| crystal | system | method | remark | quadrupole coupling C_Q of ⁶⁷Zn [MHz] |
|---|---|---|---|---|
| non-crystalline Ga-Zn oxide of metal composition Ga:Zn = 1:5 | Zn atom (bonded to 5 O; 3.14 Å from the defect) at an O vacancy holding one H (charge +1; as H on metal; the missing O was bonded to 4 Zn; nearest metals Zn at 1.9 Å, Zn at 2.0 Å, Zn at 2.0 Å, Zn at 2.4 Å and Zn at 3.1 Å) | HSE06 on r2SCAN geometries | such values missed their lab check; a learned potential made the glass | -18.1 |